According to r2SCAN ΔSCF on r2SCAN+rVV10 geometries, a C atom (in C4H10NSi; bonded to 3 H and C) of reacted SiH3(NEt2) (split into C4H10NSi (on Ru) and 3 × H (on Ru)) on clean Ru(0001) (coverage 0.99 × 10¹⁴ cm⁻²) (remark: not checked against measurements; other products may be lower; the hole is probably overscreened in this small cell; a charge-transfer final state, so the main line may lie higher) has a core-level C 1s binding-energy shift (relative to C bonded to 3 H and C in gaseous SiH3(NEt2), after adding the adsorbate-free surface's work function) of -0.36 eV and a final-state (screening) part of the C 1s shift (relative to C bonded to 3 H and C in gaseous SiH3(NEt2), after adding the adsorbate-free surface's work function) of -1.62 eV.